* β-Si3N4 (space group P63/m), interstitial Ta, in its lowest form at each charge: DFT-r2SCAN (remark: the supercell may bias an open shell's anisotropy; not checked against measurements) slope of the formation energy with tensile biaxial strain in the (001) plane (charge 0) 55 meV/%, slope of the formation energy with tensile strain under uniaxial stress along [100] (charge 0) 16 meV/%
* bixbyite indium oxide, Mg at the In position paired with a vacancy on the O sublattice, in its lowest form at each charge: DD-r2SCAN (remark: the supercell may bias an open shell's anisotropy; not checked against measurements) slope of the formation energy with tensile biaxial strain in the (001) plane (charge +2, Fermi level at the valence band top, minimum over orientations) -21 meV/%, slope of the formation energy with tensile biaxial strain in the (001) plane (charge +2, Fermi level at the valence band top, maximum over orientations) 37 meV/%, slope of the formation energy with tensile strain under uniaxial stress along [110] (charge +2, Fermi level at the valence band top, minimum over orientations) -41 meV/%, slope of the formation energy with tensile strain under uniaxial stress along [110] (charge +2, Fermi level at the valence band top, maximum over orientations) 32 meV/%
* orthorhombic HfO2 (hafnium oxide) (space group #29), N at the O position paired with a vacancy on the O sublattice, in its lowest form at each charge: DFT-r2SCAN (remark: the supercell may bias an open shell's anisotropy; not checked against measurements) slope of the formation energy with tensile biaxial strain in the (001) plane (charge 0) 36 meV/%, slope of the formation energy with tensile strain under uniaxial stress along [100] (charge 0) 17 meV/%
* hexagonal lanthanum oxide, Al at the La position, in its lowest form at each charge: DFT-r2SCAN (remark: the supercell may bias an open shell's anisotropy; unreliable, as a carrier is only weakly bound; not checked against measurements) slope of the formation energy with tensile biaxial strain in the (001) plane (charge -1, Fermi level at the valence band top) 143 meV/%, slope of the formation energy with tensile strain under uniaxial stress along [100] (charge -1, Fermi level at the valence band top, minimum over orientations) 18 meV/%, slope of the formation energy with tensile strain under uniaxial stress along [100] (charge -1, Fermi level at the valence band top, maximum over orientations) 32 meV/%
* baddeleyite (zirconia), Co at the Zr position, in its lowest form at each charge: DFT-HSE06 (remark: the supercell may bias an open shell's anisotropy; not checked against measurements) slope of the formation energy with tensile biaxial strain in the (001) plane (charge -1, Fermi level at the valence band top) 61 meV/%, slope of the formation energy with tensile strain under uniaxial stress along [100] (charge -1, Fermi level at the valence band top) -5 meV/%
* α-alumina (space group #167), Ca at the Al position, in its lowest form at each charge: DFT-HSE06 (remark: the supercell may bias an open shell's anisotropy; not checked against measurements) slope of the formation energy with tensile biaxial strain in the (001) plane (charge +1, Fermi level at the valence band top) -253 meV/%, slope of the formation energy with tensile strain under uniaxial stress along [100] (charge +1, Fermi level at the valence band top, minimum over orientations) -109 meV/%, slope of the formation energy with tensile strain under uniaxial stress along [100] (charge +1, Fermi level at the valence band top, maximum over orientations) -54 meV/%
* periclase (magnesium oxide), interstitial O, in its lowest form at each charge: DFT-r2SCAN (remark: the supercell may bias an open shell's anisotropy; not checked against measurements) slope of the formation energy with tensile biaxial strain in the (001) plane (charge +1, Fermi level at the valence band top, minimum over orientations) -214 meV/%, slope of the formation energy with tensile biaxial strain in the (001) plane (charge +1, Fermi level at the valence band top, maximum over orientations) -187 meV/%, slope of the formation energy with tensile strain under uniaxial stress along [110] (charge +1, Fermi level at the valence band top, minimum over orientations) -116 meV/%, slope of the formation energy with tensile strain under uniaxial stress along [110] (charge +1, Fermi level at the valence band top, maximum over orientations) -61 meV/%
* monoclinic gallium oxide, Li at the Ga position paired with a vacancy on the O sublattice, in its lowest form at each charge: DD-r2SCAN (remark: the supercell may bias an open shell's anisotropy; not checked against measurements) slope of the formation energy with tensile biaxial strain in the (001) plane (charge +1, Fermi level at the valence band top) -66 meV/%, slope of the formation energy with tensile strain under uniaxial stress along [100] (charge +1, Fermi level at the valence band top) 2 meV/%
* α-quartz SiO2 (space group P3221), Cr on Si's site, in its lowest form at each charge: DD-r2SCAN (remark: the supercell may bias an open shell's anisotropy; not checked against measurements) slope of the formation energy with tensile biaxial strain in the (001) plane (charge 0) -23 meV/%, slope of the formation energy with tensile strain under uniaxial stress along [100] (charge 0, minimum over orientations) -15 meV/%, slope of the formation energy with tensile strain under uniaxial stress along [100] (charge 0, maximum over orientations) 1 meV/%
* InGaZnO4 (space group P2/m), Rh on Ga's site, with its cations ordered, in its lowest form at each charge: DD-r2SCAN (remark: the supercell may bias an open shell's anisotropy; not checked against measurements) slope of the formation energy with tensile biaxial strain in the (001) plane (charge 0) -92 meV/%, slope of the formation energy with tensile strain under uniaxial stress along [100] (charge 0) -21 meV/%
* monoclinic HfZrO4 (HZO) (space group #7), W at the Hf position paired with H in an interstitial position, an ordered alloy, in its lowest form at each charge: DD-r2SCAN (remark: the supercell may bias an open shell's anisotropy; not checked against measurements) slope of the formation energy with tensile biaxial strain in the (001) plane (charge 0) 0 meV/%, slope of the formation energy with tensile strain under uniaxial stress along [100] (charge 0) 14 meV/%
* fluorite calcium fluoride, vacancy on the Ca sublattice paired with H in an interstitial position, in its lowest form at each charge: DFT-r2SCAN (remark: the supercell may bias an open shell's anisotropy; not checked against measurements) slope of the formation energy with tensile biaxial strain in the (001) plane (charge 0, minimum over orientations) -117 meV/%, slope of the formation energy with tensile biaxial strain in the (001) plane (charge 0, maximum over orientations) 14 meV/%, slope of the formation energy with tensile strain under uniaxial stress along [110] (charge 0, minimum over orientations) -33 meV/%, slope of the formation energy with tensile strain under uniaxial stress along [110] (charge 0, maximum over orientations) 5 meV/%
* orthorhombic Si2N2O (disilicon dinitride oxide) (space group #36), Ni at the Si position, in its lowest form at each charge: DFT-r2SCAN (remark: the spin is unsure; the supercell may bias an open shell's anisotropy; not checked against measurements) slope of the formation energy with tensile biaxial strain in the (001) plane (charge 0) -99 meV/%, slope of the formation energy with tensile strain under uniaxial stress along [100] (charge 0) -57 meV/%